Rh3Pd2 intermetallic (R-3m) / r2SCAN+rVV10 / B0: 249 GPa
zinkosite (anhydrous zinc sulfate) / HSE06 hybrid DFT / calculated direct band gap: 6.33 eV
brownmillerite Sr2In2O5 (Ima2) / r2SCAN meta-GGA / ion-clamped dielectric constant (r²SCAN): 3.85
C11b FeAl2, spin-restricted / r2SCAN meta-GGA / E_f: -0.25 eV per atom [measured: FeAl2 (P-1): formation enthalpy = -81.46 kJ/mol (298 K)]